The (100) surface of L12 TaRh3 (space group No. 221) (top layer TaRh, then 2 Rh) was studied in r²SCAN, where its work function Φ equals 4.8 eV.
The (110) surface of C10H12FeN6O2PdS4 (space group No. 2) (top layer H, then a half-occupied layer of H, C, H, HO, S and C, from the bulk band edges) was studied in HSE06, where its EA equals 3.8 eV.
N_{O} in Na3SbO3 (space group No. 217) was studied in r2SCAN with HSE06 band edges (remark: further charges may be stable), where its acceptor ionization energy (-/0) equals 1.91 eV and its E_CBM - E(-/0) equals 2.17 eV.
Within r2SCAN with HSE06 band edges, P_{Si} in high-temperature clinoenstatite (magnesium metasilicate) (space group No. 15) (under the most favorable growth conditions for the defect) is found to have a formation energy in the +1 charge state with the Fermi level at the valence band maximum of -2.92 eV, a formation energy in the 0 charge state with the Fermi level at the valence band maximum of 2.81 eV and a formation energy in the -1 charge state with the Fermi level at the valence band maximum of 7.12 eV.
Within r2SCAN with HSE06 band edges, N_{P} in ZnP4 (zinc tetraphosphide) (space group No. 92) (site multiplicity 8, Wyckoff letter b, coordinates 0.01, 0.9, 0.13) (remark: further charges may be stable) is found to have an E(2-/0) - E_VBM of 1.55 eV and an E_CBM - E(2-/0) of 0.01 eV.
The (010) surface of BaSr3Zr4O12 (space group No. 6) (top layer 2 O, then 2 Zr, from the bulk band edges) was studied in HSE06, where its EA equals 1.3 eV.
Within r²SCAN, a configurationally random alloy of (La0.75Gd0.25)2O3 (space group No. 164) is found to have a site-averaged size of the atomic-sphere spin moment on gadolinium of 6.85 Bohr magnetons.
Within r²SCAN, the (001) surface of Zr3IrS (space group No. 63) (top layer a half-occupied layer of S, then Zr) is found to have a γ_surf of 1.7 J/m2.